Simulation summary

Q: What does r²SCAN give for intermetallic TiTaMo [I4mm, #107]?
A: The mass density is 10.75 g/cm³, the E_compound − E_competing phases is 65 meV per atom, the cohesive energy (E_coh) is 6.16 eV atom⁻¹ and the density of states at the Fermi level is 1.36 per eV per atom.

Q: What does r²SCAN give for Ti4AlGe6Si [Pmm2]?
A: The mass density is 6.01 g/cm³, the E_compound − E_competing phases is 29 meV per atom, the cohesive energy (E_coh) is 4.64 eV atom⁻¹ and the density of states at the Fermi level is 0.25 per eV per atom.

Q: What does r²SCAN give for G-phase Hf6Co7Al16?
A: The mass density is 7.50 g/cm³, the E_compound − E_competing phases is -9 meV per atom, the cohesive energy (E_coh) is 4.97 eV atom⁻¹ and the density of states at the Fermi level is 0.56 per eV per atom.

Q: What does r²SCAN give for Mg2BeN2 (magnesium beryllium nitride) [I4/mmm, #139]?
A: The mass density is 2.68 g/cm³, the E_compound − E_competing phases is 139 meV per atom and the cohesive energy (E_coh) is 4.29 eV atom⁻¹.

Q: What does r2SCAN+rVV10 give for cryolite-type Na3ScCl6?
A: The mass density is 2.37 g/cm³, the E_compound − E_competing phases is -5 meV per atom and the cohesive energy (E_coh) is 3.85 eV atom⁻¹.

Q: What does r2SCAN+rVV10 give for Ca4NH5 [R-3m]?
A: The mass density is 2.28 g/cm³, the E_compound − E_competing phases is 53 meV per atom and the cohesive energy (E_coh) is 3.29 eV atom⁻¹.

Q: What does r²SCAN give for rock-salt calcium telluride?
A: The mass density is 4.29 g/cm³, the E_compound − E_competing phases is -1006 meV per atom and the cohesive energy (E_coh) is 4.10 eV atom⁻¹.
When CaTe (Fm-3m) is measured, the density is 4.33 g/cm³ (B1) and the cohesive energy is 662 kJ/mol, or 3.43 eV per atom (heats of formation).

Q: What does r²SCAN give for ZnBeTe2 [P-4m2]?
A: The mass density is 5.36 g/cm³, the E_compound − E_competing phases is 19 meV per atom and the cohesive energy (E_coh) is 2.95 eV atom⁻¹.

Task: estimate the PBEsol result for ZnCo2O5 (zinc cobalt oxide) [C2/m, #12].
Answer: mass density 5.82 g/cm³ and E_compound − E_competing phases 124 meV per atom

Task: estimate the r²SCAN result for La2Rh6B [Fm-3m].
Answer: mass density 10.33 g/cm³, E_compound − E_competing phases 34 meV per atom, cohesive energy (E_coh) 5.81 eV atom⁻¹ and density of states at the Fermi level 0.81 per eV per atom

Task: estimate the r²SCAN result for VCr2C2 (vanadium chromium carbide) [Cmcm, #63].
Answer: mass density 6.18 g/cm³ and density of states at the Fermi level 0.598 per eV per atom

Task: estimate the r²SCAN result for RbLiO (rubidium lithium oxide) [Pnma, #62].
Answer: mass density 3.56 g/cm³, E_compound − E_competing phases 0 meV per atom and cohesive energy (E_coh) 3.24 eV atom⁻¹

Q: What does r²SCAN give for MgGaAlS4 (magnesium gallium aluminum sulfide) [I-4, #82]?
A: The mass density is 2.67 g/cm³, the E_compound − E_competing phases is 8 meV per atom and the cohesive energy (E_coh) is 4.09 eV atom⁻¹.

Task: estimate the r²SCAN result for iron monosilicide (FeSi) [P6/mmm, #191].
Answer: mass density 5.38 g/cm³, cohesive energy (E_coh) 4.81 eV atom⁻¹ and density of states at the Fermi level 0.496 per eV per atom
As measured, FeSi (P213) has a density of 6.1 g/cm³.

Q: What does r²SCAN give for C16 copper dialuminide?
A: The mass density is 4.53 g/cm³, the E_compound − E_competing phases is 49 meV per atom, the cohesive energy (E_coh) is 3.86 eV atom⁻¹ and the density of states at the Fermi level is 0.32 per eV per atom.
In experiments on it, the density is 4.36 g/cm³ (θ).

Task: estimate the r²SCAN result for LiSrAsO4 [Pna21].
Answer: mass density 3.94 g/cm³ and cohesive energy (E_coh) 4.81 eV atom⁻¹

Task: estimate the r²SCAN result for CrMn3P4 (chromium manganese phosphide) [Pm, #6].
Answer: mass density 5.12 g/cm³, E_compound − E_competing phases 13 meV per atom, cohesive energy (E_coh) 3.89 eV atom⁻¹ and density of states at the Fermi level 0.46 per eV per atom

Q: What does r²SCAN give for Y2O2(O2) [C2/m]?
A: The mass density is 5.20 g/cm³, the E_compound − E_competing phases is 1 meV per atom and the cohesive energy (E_coh) is 6.50 eV atom⁻¹.

Task: estimate the r²SCAN result for intermetallic MnCuGa [Imma, #74].
Answer: mass density 7.53 g/cm³, E_compound − E_competing phases 28 meV per atom, cohesive energy (E_coh) 3.48 eV atom⁻¹ and density of states at the Fermi level 0.28 per eV per atom

Task: estimate the r²SCAN result for MnCoB3 (manganese cobalt boride) [Cmcm, #63].
Answer: mass density 6.24 g/cm³, E_compound − E_competing phases 186 meV per atom, cohesive energy (E_coh) 5.44 eV atom⁻¹ and density of states at the Fermi level 0.28 per eV per atom

Task: estimate the r²SCAN result for NaAlP [C2/m].
Answer: mass density 2.08 g/cm³, E_compound − E_competing phases 12 meV per atom and cohesive energy (E_coh) 3.28 eV atom⁻¹

Q: What does r²SCAN give for CaYRuH6 (calcium yttrium ruthenium hydride) [F-43m, #216]?
A: The mass density is 4.33 g/cm³, the E_compound − E_competing phases is 43 meV per atom, the cohesive energy (E_coh) is 3.58 eV atom⁻¹ and the density of states at the Fermi level is 0.24 per eV per atom.

Task: estimate the r2SCAN+U result for Cu2NiSiO5 [C2/c, #15].
Answer: mass density 5.15 g/cm³ and E_compound − E_competing phases 208 meV per atom

Task: estimate the r2SCAN+rVV10 result for HoICl2 [C2/m].
Answer: mass density 4.47 g/cm³ and E_compound − E_competing phases 10 meV per atom

Q: What does r²SCAN give for intermetallic Sc2Mg [Cmcm, #63]?
A: The mass density is 2.64 g/cm³, the E_compound − E_competing phases is 6 meV per atom, the cohesive energy (E_coh) is 3.28 eV atom⁻¹ and the density of states at the Fermi level is 0.88 per eV per atom.

Q: What does r²SCAN give for intermetallic HoMnSn2 [Pbam, #55]?
A: The mass density is 8.33 g/cm³, the E_compound − E_competing phases is -19 meV per atom and the density of states at the Fermi level is 0.51 per eV per atom.

Q: What does r²SCAN give for Mn6N (manganese nitride) [C2/m, #12]?
A: The mass density is 6.19 g/cm³, the E_compound − E_competing phases is 6 meV per atom, the cohesive energy (E_coh) is 3.67 eV atom⁻¹ and the density of states at the Fermi level is 0.61 per eV per atom.

Q: What does r²SCAN give for KSCN [Pbcm]?
A: The mass density is 1.92 g/cm³, the E_compound − E_competing phases is 34 meV per atom and the cohesive energy (E_coh) is 4.58 eV atom⁻¹.
Experiment gives it a density of 1.886 g/cm³ (orthorhombic, 287 K).

Q: What does r²SCAN give for YMn2B6 (yttrium manganese boride) [Immm, #71]?
A: The mass density is 5.34 g/cm³, the E_compound − E_competing phases is 5 meV per atom, the cohesive energy (E_coh) is 5.87 eV atom⁻¹ and the density of states at the Fermi level is 0.19 per eV per atom.

Q: What does PBEsol give for La4Os6O19 (lanthanum osmium oxide) [I23, #197]?
A: The mass density is 9.05 g/cm³, the E_compound − E_competing phases is -17 meV per atom and the density of states at the Fermi level is 0.51 per eV per atom.

Task: estimate the r²SCAN result for Ta5Ge3 (tantalum germanide) [I4/mcm, #140].
Answer: mass density 14.15 g/cm³, E_compound − E_competing phases 21 meV per atom, cohesive energy (E_coh) 6.82 eV atom⁻¹ and density of states at the Fermi level 0.41 per eV per atom

Q: What does r²SCAN give for Y2S3 [Pnma]?
A: The mass density is 4.20 g/cm³, the E_compound − E_competing phases is 17 meV per atom and the cohesive energy (E_coh) is 5.81 eV atom⁻¹.
When Y2S3 (P21/m) is measured, the cohesive energy is 5.91 eV per atom (heats of formation). When Y2S3 (monoclinic, P21/m) is measured, the density is 3.87 g/cm³ (theoretical density).